{"formula": "(100) CuBi2O4 surface", "sg": "I4/mmm", "case": "3.9 Å slab", "xc": "r2SCAN", "surface energy σ [J/m²]": 0.70}